DFT results

[r²SCAN] HfPd2Zn (space group I4/mmm): shear elastic modulus = 54.7 GPa, Young's modulus E = 148 GPa, Poisson coefficient = 0.35, density = 12 g/cm³, incompressibility K = 168 GPa, AU = 2.2
[r2SCAN+U] Ca6Co3RhO12 (space group P-1): shear elastic modulus = 63.6 GPa, Young's modulus E = 164 GPa, Poisson coefficient = 0.29, density = 4.64 g/cm³, incompressibility K = 132 GPa, AU = 0.46
[r²SCAN] LaMg11Pd (space group C2/m): shear elastic modulus = 26.7 GPa, Young's modulus E = 67.1 GPa, Poisson coefficient = 0.25, density = 2.88 g/cm³, incompressibility K = 45.5 GPa, AU = 0.51
[r²SCAN] LiNb4O6 (space group Pmmm): shear elastic modulus = 95.0 GPa, Young's modulus E = 245 GPa, Poisson coefficient = 0.29, density = 5.59 g/cm³, incompressibility K = 193 GPa, AU = 2.0
[r²SCAN] LaYRhGe (space group Amm2): shear elastic modulus = 35.3 GPa, Young's modulus E = 92.0 GPa, Poisson coefficient = 0.30, density = 6.98 g/cm³, incompressibility K = 75.7 GPa, AU = 0.25
[r²SCAN] Zn3Ga5 (space group R-3m): shear elastic modulus = 25.4 GPa, Young's modulus E = 67.7 GPa, Poisson coefficient = 0.33, density = 6.78 g/cm³, incompressibility K = 65.4 GPa, AU = 1.1
[r²SCAN] Sn2Ge2O7 (space group P-1): shear elastic modulus = 41.1 GPa, Young's modulus E = 106 GPa, Poisson coefficient = 0.29, density = 5.48 g/cm³, incompressibility K = 82.4 GPa, AU = 0.89
[r²SCAN] TiMn3Co4 (space group Im-3m): shear elastic modulus = 106 GPa, Young's modulus E = 268 GPa, Poisson coefficient = 0.26, density = 7.77 g/cm³, incompressibility K = 187 GPa, AU = 0.24
[r²SCAN] SrP7 (space group P21/c): shear elastic modulus = 26.6 GPa, Young's modulus E = 66.0 GPa, Poisson coefficient = 0.24, density = 2.86 g/cm³, incompressibility K = 40.1 GPa, AU = 1.2
[r²SCAN] Cu2HfS3 (space group P21/m): shear elastic modulus = 27.1 GPa, Young's modulus E = 70.4 GPa, Poisson coefficient = 0.30, density = 5.84 g/cm³, incompressibility K = 58.0 GPa, AU = 1.1
[r²SCAN] SrPtGe2Si (space group I4mm): shear elastic modulus = 44.3 GPa, Young's modulus E = 115 GPa, Poisson coefficient = 0.30, density = 7.64 g/cm³, incompressibility K = 94.5 GPa, AU = 0.10
[r2SCAN+U] AlVSbO6 (space group P42nm): shear elastic modulus = 137 GPa, Young's modulus E = 344 GPa, Poisson coefficient = 0.26, density = 5.42 g/cm³, incompressibility K = 235 GPa, AU = 0.91
[r²SCAN] NiPd2Sn4 (space group R-3m): shear elastic modulus = 38.4 GPa, Young's modulus E = 103 GPa, Poisson coefficient = 0.34, density = 8.76 g/cm³, incompressibility K = 106 GPa, AU = 0.65
[r²SCAN] VCr3Ir4 (space group I4/mmm): shear elastic modulus = 136 GPa, Young's modulus E = 344 GPa, Poisson coefficient = 0.26, density = 14.8 g/cm³, incompressibility K = 239 GPa, AU = 0.73
[r²SCAN] Y3Zn9Si2 (space group Immm): shear elastic modulus = 58.3 GPa, Young's modulus E = 143 GPa, Poisson coefficient = 0.23, density = 6.24 g/cm³, incompressibility K = 87.5 GPa, AU = 0.15
[r²SCAN] WPt6In (space group P4/mmm): shear elastic modulus = 86.4 GPa, Young's modulus E = 232 GPa, Poisson coefficient = 0.34, density = 19.3 g/cm³, incompressibility K = 245 GPa, AU = 0.12
[r²SCAN] MgAgAl2 (space group Cmcm): shear elastic modulus = 35.7 GPa, Young's modulus E = 93.2 GPa, Poisson coefficient = 0.31, density = 4.24 g/cm³, incompressibility K = 80.0 GPa, AU = 0.88
[r²SCAN] Ti4Fe2As3 (space group Amm2): shear elastic modulus = 85.7 GPa, Young's modulus E = 216 GPa, Poisson coefficient = 0.26, density = 6.65 g/cm³, incompressibility K = 148 GPa, AU = 0.18
[r2SCAN+rVV10] C13H28N2O13 (space group P1): shear elastic modulus = 6.1 GPa, Young's modulus E = 16.7 GPa, Poisson coefficient = 0.37, density = 1.61 g/cm³, incompressibility K = 21.0 GPa, AU = 8.6
[r²SCAN] SrPdGe (space group P21/c): shear elastic modulus = 23.6 GPa, Young's modulus E = 61.5 GPa, Poisson coefficient = 0.30, density = 6.27 g/cm³, incompressibility K = 51.2 GPa, AU = 0.70
[r²SCAN] Zr3GeO (space group Cmcm): shear elastic modulus = 82.5 GPa, Young's modulus E = 211 GPa, Poisson coefficient = 0.28, density = 7.17 g/cm³, incompressibility K = 157 GPa, AU = 0.52
[r²SCAN] Ba2TiO3(TeO3) (space group R3): shear elastic modulus = 20.1 GPa, Young's modulus E = 54.8 GPa, Poisson coefficient = 0.36, density = 5.97 g/cm³, incompressibility K = 64.5 GPa, AU = 9.9
[r²SCAN] La2TaIr4Si3 (space group P-4m2): shear elastic modulus = 60.6 GPa, Young's modulus E = 163 GPa, Poisson coefficient = 0.34, density = 11.9 g/cm³, incompressibility K = 175 GPa, AU = 0.50
[r²SCAN] Zn2GaAl3 (space group C2/m): shear elastic modulus = 22.0 GPa, Young's modulus E = 60.8 GPa, Poisson coefficient = 0.38, density = 4.96 g/cm³, incompressibility K = 84.3 GPa, AU = 0.18
[r2SCAN+rVV10] Rb2CoS2 (space group Ibam): shear elastic modulus = 9.8 GPa, Young's modulus E = 26.5 GPa, Poisson coefficient = 0.35, density = 3.54 g/cm³, incompressibility K = 28.8 GPa, AU = 3.3
[r2SCAN+rVV10] SrPbTe2 (space group P4/mmm): shear elastic modulus = 22.8 GPa, Young's modulus E = 57.5 GPa, Poisson coefficient = 0.26, density = 6.40 g/cm³, incompressibility K = 40.6 GPa, AU = 2.2
[r²SCAN] SrAlGe (space group P-6m2): shear elastic modulus = 39.0 GPa, Young's modulus E = 93.6 GPa, Poisson coefficient = 0.20, density = 4.07 g/cm³, incompressibility K = 48.9 GPa, AU = 0.25
[r²SCAN] TiNbB4 (space group I-4m2): shear elastic modulus = 249 GPa, Young's modulus E = 578 GPa, Poisson coefficient = 0.16, density = 5.76 g/cm³, incompressibility K = 285 GPa, AU = 0.06
[r²SCAN] Mg2Pd8Sb (space group C2/m): shear elastic modulus = 40.0 GPa, Young's modulus E = 110 GPa, Poisson coefficient = 0.37, density = 9.85 g/cm³, incompressibility K = 140 GPa, AU = 2.2
[r²SCAN] ZrPtAu (space group Cmcm): shear elastic modulus = 68.5 GPa, Young's modulus E = 182 GPa, Poisson coefficient = 0.33, density = 14.8 g/cm³, incompressibility K = 181 GPa, AU = 0.88
[r²SCAN] Sr2CoScAsO3 (space group P4/nmm): shear elastic modulus = 57.4 GPa, Young's modulus E = 145 GPa, Poisson coefficient = 0.26, density = 5.27 g/cm³, incompressibility K = 98.8 GPa, AU = 0.17
[r2SCAN+U] Sr3NiNb2O9 (space group P-3m1): shear elastic modulus = 86.0 GPa, Young's modulus E = 219 GPa, Poisson coefficient = 0.27, density = 5.64 g/cm³, incompressibility K = 159 GPa, AU = 0.00